ωB97M-V//ωB97X-D3(BJ) run on gaseous CN, name: cyano radical finished: adiabatic ionisation energy = 13.84 eV